First-principles data

HSE06+D3 run on TiZrSe2H2Br2 (#160), -2.25% equibiaxial strain in (0001), other strain components zero finished: calculated smallest direct gap = 2.231 eV, energy relative to the unstrained cell = 12.55 meV/atom, mean in-plane stress, positive in tension = -5.042 GPa
PBEsol run on ZrRuIr2 (P4/mmm) finished: bulk modulus = 283 GPa
WC run on TiOsFeAl (F-43m) finished: energy of formation = -0.51 eV/atom
r²SCAN run on Mo8Cu (#139), +0.5% uniaxial strain parallel to [110] finished: mean transverse strain = -0.176 %